| Crystal | Case | Theory | Surface energy [J/m2] | experiment |
|---|---|---|---|---|
| (10-10)-oriented wurtzite GaP surface | 6.7 Å film | revPBE | 0.5 | GaP (F-43m): surface energy 0.94 J/m² ((110) face, fracture energy, fracture experiments) |